Calculated properties

NbWRuC (P$\bar{6}$m2)
functional: SCAN
density of states N(E) averaged over approximately E$_F$ ± 0.2 eV: 0.532 states/eV per atom